an isolated pair of neutral N and W atoms, lowest electronic state found, relative to the separate atoms
functional: scalar-relativistic LDA
remark: not checked against measurements; lacks spin-orbit coupling, which matters here
E_int at R = 1.4 Å: -5.176 eV
E_int at R = 1.5 Å: -7.237 eV